First-principles data

With DFT-r2SCAN, we obtain for BaCuGa3 (space group I4mm) a hyperbolic bandwidth of 0.00 eV, a chroma in the L*a*b* color space of 5, a color coordinate L* of 79, an a* of 3, a CIE b* of 4 and a minimum plasma frequency over polarization directions of 4.48 eV.

Calculations on AgTaO3 (space group R-3c) with r²SCAN+rVV10 yield a mass density of 9.32 g/cm^3, an energy above the convex hull of competing phases of -7 meV per atom and an atomisation energy per atom of 6.28 eV/atom. In experiments on AgTaO3 (perovskite type), the density is 9.244 g/cm³ (X-ray cell volume).

With a learned potential, on a structure that the potential relaxed and DFT didn't, we obtain for RhTeCl (space group C2/m) a MLIP-relaxed volume (no DFT relaxation) of 22.73 Å³ per atom, a formation energy from a machine-learning potential on its own relaxed structure without DFT relaxation of -0.641 eV/atom and a MLP-predicted formation energy with respect to competing phases for a structure relaxed by the MLP only, without DFT of -25 meV per atom.

Calculations on SrPt2Ga2 (space group P4/nmm) (wavelength: 633, thickness: 10) with DFT-r2SCAN yield a mean absorption cross section per unit volume of a small sphere in water at wavelengths from 400 to 700 nm of 27.7 μm² per μm³, a mean absorption cross section per unit volume of a small sphere in water at wavelengths from 700 to 1350 nm of 4.9 μm² per μm³ and an average interband ε2 from 800 to 2500 nm of 44.5.